Computed values

[r2SCAN meta-GGA] BaY₂Ni₄Ga₂ (#12): electric field gradient Vzz at Ga = 8.97 ×10²¹ V/m², asymmetry parameter of the electric field gradient at Ga = 0.26, Ga NQCC (absolute value) = 37.1 MHz, maximum gallium nuclear quadrupole resonance (NQR) frequency = 18.8 MHz
[r2SCAN meta-GGA] Sc2MgIr2 (Immm): electric field gradient Vzz at Sc = -3.07 ×10²¹ V/m², asymmetry parameter of the electric field gradient at Sc = 0.26, Sc NQCC (absolute value) = 16.4 MHz, maximum scandium nuclear quadrupole resonance (NQR) frequency = 3.48 MHz, electric field gradient Vzz at Mg = 3.71 ×10²¹ V/m², asymmetry parameter of the electric field gradient at Mg = 0.58
[r2SCAN+rVV10] CH₂ClF (#4): electric field gradient Vzz at C = -5.57 ×10²¹ V/m², asymmetry parameter of the electric field gradient at C = 0.74, electric field gradient Vzz at Cl = 33.9 ×10²¹ V/m², asymmetry parameter of the electric field gradient at Cl = 0.09, Cl NQCC (absolute value) = 67.0 MHz, maximum chlorine nuclear quadrupole resonance (NQR) frequency = 33.6 MHz
[r2SCAN meta-GGA] Ba₂Pd₆PtP (#12): electric field gradient Vzz at Ba = 2.22 ×10²¹ V/m², asymmetry parameter of the electric field gradient at Ba = 0.02, Ba NQCC (absolute value) = 12.7 MHz, maximum barium nuclear quadrupole resonance (NQR) frequency = 6.33 MHz, electric field gradient Vzz at P = -4.91 ×10²¹ V/m², asymmetry parameter of the electric field gradient at P = 0.29
[r2SCAN+rVV10] Tl₂NpCl₄F₂ (#12): electric field gradient Vzz at Tl = 3.09 ×10²¹ V/m², asymmetry parameter of the electric field gradient at Tl = 0.25, electric field gradient Vzz at Cl = 4.31 ×10²¹ V/m², asymmetry parameter of the electric field gradient at Cl = 0.99, Cl NQCC (absolute value) = 8.51 MHz, maximum chlorine nuclear quadrupole resonance (NQR) frequency = 4.90 MHz
[r2SCAN meta-GGA] Pd₆ZnAl₅ (#71): electric field gradient Vzz at Zn = 0.22 ×10²¹ V/m², asymmetry parameter of the electric field gradient at Zn = 0.82, Zn NQCC (absolute value) = 0.663 MHz, maximum zinc nuclear quadrupole resonance (NQR) frequency = 0.181 MHz
[r2SCAN meta-GGA] FeGeS (#14): electric field gradient Vzz at Fe = -8.74 ×10²¹ V/m², asymmetry parameter of the electric field gradient at Fe = 0.99, electric field gradient Vzz at Ge = -23.4 ×10²¹ V/m², asymmetry parameter of the electric field gradient at Ge = 0.09, Ge NQCC (absolute value) = 111 MHz, maximum germanium nuclear quadrupole resonance (NQR) frequency = 18.5 MHz
[r2SCAN meta-GGA] Cu₂Ge (#139): electric field gradient Vzz at Cu = -2.16 ×10²¹ V/m², asymmetry parameter of the electric field gradient at Cu = 0.00, Cu NQCC (absolute value) = 11.5 MHz, maximum copper nuclear quadrupole resonance (NQR) frequency = 5.74 MHz, electric field gradient Vzz at Ge = -9.88 ×10²¹ V/m², asymmetry parameter of the electric field gradient at Ge = 0.00
[r2SCAN+rVV10] C₁₂H₁₃Cl₃N₄O (#2): electric field gradient Vzz at O = -17.5 ×10²¹ V/m², asymmetry parameter of the electric field gradient at O = 0.21, O NQCC (absolute value) = 10.8 MHz, maximum oxygen nuclear quadrupole resonance (NQR) frequency = 3.22 MHz
[r2SCAN+U] TlNpO(PO₄) (#15): electric field gradient Vzz at Tl = -16.4 ×10²¹ V/m², asymmetry parameter of the electric field gradient at Tl = 0.68, electric field gradient Vzz at P = 0.75 ×10²¹ V/m², asymmetry parameter of the electric field gradient at P = 0.14
[r2SCAN+rVV10] TlHgAlCl₄ (#12): electric field gradient Vzz at Tl = -6.39 ×10²¹ V/m², asymmetry parameter of the electric field gradient at Tl = 0.70, electric field gradient Vzz at Al = 0.43 ×10²¹ V/m², asymmetry parameter of the electric field gradient at Al = 0.78, Al NQCC (absolute value) = 1.52 MHz, maximum aluminum nuclear quadrupole resonance (NQR) frequency = 0.417 MHz
[r2SCAN meta-GGA] CsIO₄ (#62): electric field gradient Vzz at Cs = -3.10 ×10²¹ V/m², asymmetry parameter of the electric field gradient at Cs = 0.67, Cs NQCC (absolute value) = 0.257 MHz, maximum cesium nuclear quadrupole resonance (NQR) frequency = 0.053 MHz, electric field gradient Vzz at I = -0.25 ×10²¹ V/m², asymmetry parameter of the electric field gradient at I = 0.53
[r2SCAN meta-GGA] ScPt9Sb2 (P4/mmm): electric field gradient Vzz at Sc = 0.11 ×10²¹ V/m², asymmetry parameter of the electric field gradient at Sc = 0.00, Sc NQCC (absolute value) = 0.610 MHz, maximum scandium nuclear quadrupole resonance (NQR) frequency = 0.131 MHz, electric field gradient Vzz at Sb = 2.65 ×10²¹ V/m², asymmetry parameter of the electric field gradient at Sb = 0.00
[r2SCAN+rVV10] cubic CsSnCl₃ (#221): electric field gradient Vzz at Cs = 0.00 ×10²¹ V/m², electric field gradient Vzz at Sn = 0.00 ×10²¹ V/m², electric field gradient Vzz at Cl = 9.65 ×10²¹ V/m², asymmetry parameter of the electric field gradient at Cl = 0.00, Cl NQCC (absolute value) = 19.1 MHz, maximum chlorine nuclear quadrupole resonance (NQR) frequency = 9.53 MHz
[r2SCAN+U] Sr₄Ti₃TaO₁₂ (#229): electric field gradient Vzz at Sr = 1.71 ×10²¹ V/m², asymmetry parameter of the electric field gradient at Sr = 0.00, Sr NQCC (absolute value) = 12.6 MHz, maximum strontium nuclear quadrupole resonance (NQR) frequency = 2.10 MHz, electric field gradient Vzz at Ti = 1.09 ×10²¹ V/m², asymmetry parameter of the electric field gradient at Ti = 0.00
[r2SCAN+rVV10] NaH2ICl8 (C2/m): electric field gradient Vzz at Na = -0.35 ×10²¹ V/m², asymmetry parameter of the electric field gradient at Na = 0.26, Na NQCC (absolute value) = 0.876 MHz, maximum sodium nuclear quadrupole resonance (NQR) frequency = 0.443 MHz, electric field gradient Vzz at H = 2.25 ×10²¹ V/m², asymmetry parameter of the electric field gradient at H = 0.03
[r2SCAN meta-GGA] Cr₃Co₂N (#213): electric field gradient Vzz at Cr = 3.37 ×10²¹ V/m², asymmetry parameter of the electric field gradient at Cr = 0.50, Cr NQCC (absolute value) = 12.2 MHz, maximum chromium nuclear quadrupole resonance (NQR) frequency = 6.36 MHz, electric field gradient Vzz at Co = -2.41 ×10²¹ V/m², asymmetry parameter of the electric field gradient at Co = 0.31
[r2SCAN+rVV10] C₁₃H₁₇NO₂Se (#2): electric field gradient Vzz at N = -6.34 ×10²¹ V/m², asymmetry parameter of the electric field gradient at N = 0.35, N NQCC (absolute value) = 3.13 MHz, maximum nitrogen nuclear quadrupole resonance (NQR) frequency = 2.63 MHz, electric field gradient Vzz at Se = -45.5 ×10²¹ V/m², asymmetry parameter of the electric field gradient at Se = 1
[r2SCAN meta-GGA] Rh₄Ir₃Zn (#12): electric field gradient Vzz at Zn = -0.87 ×10²¹ V/m², asymmetry parameter of the electric field gradient at Zn = 0.50, Zn NQCC (absolute value) = 2.57 MHz, maximum zinc nuclear quadrupole resonance (NQR) frequency = 0.738 MHz
[r2SCAN meta-GGA] LaIrGa (#194): electric field gradient Vzz at La = -12.6 ×10²¹ V/m², asymmetry parameter of the electric field gradient at La = 0.00, La NQCC (absolute value) = 62.7 MHz, maximum lanthanum nuclear quadrupole resonance (NQR) frequency = 13.4 MHz, electric field gradient Vzz at Ga = 16.0 ×10²¹ V/m², asymmetry parameter of the electric field gradient at Ga = 0.00
[r2SCAN+U] CaY₃Ti₄O₁₂ (#1): electric field gradient Vzz at Ca = -2.81 ×10²¹ V/m², asymmetry parameter of the electric field gradient at Ca = 0.17, Ca NQCC (absolute value) = 2.78 MHz, maximum calcium nuclear quadrupole resonance (NQR) frequency = 0.593 MHz
[r2SCAN+U] NaFe(TeO₃)₂ (#61): electric field gradient Vzz at Na = 1.12 ×10²¹ V/m², asymmetry parameter of the electric field gradient at Na = 0.81, Na NQCC (absolute value) = 2.83 MHz, maximum sodium nuclear quadrupole resonance (NQR) frequency = 1.56 MHz, electric field gradient Vzz at Fe = -2.83 ×10²¹ V/m², asymmetry parameter of the electric field gradient at Fe = 0.49
[r2SCAN+rVV10] Sr₂Sc₂Bi₂S (#139): electric field gradient Vzz at S = 1.98 ×10²¹ V/m², asymmetry parameter of the electric field gradient at S = 0.00, S NQCC (absolute value) = 3.32 MHz, maximum sulfur nuclear quadrupole resonance (NQR) frequency = 1.66 MHz
[r2SCAN meta-GGA] Hf₃Zr₃IrSb₂ (#189): electric field gradient Vzz at Hf = -12.0 ×10²¹ V/m², asymmetry parameter of the electric field gradient at Hf = 0.76, Hf NQCC (absolute value) = 975 MHz, maximum hafnium nuclear quadrupole resonance (NQR) frequency = 196 MHz, electric field gradient Vzz at Zr = 6.02 ×10²¹ V/m², asymmetry parameter of the electric field gradient at Zr = 0.71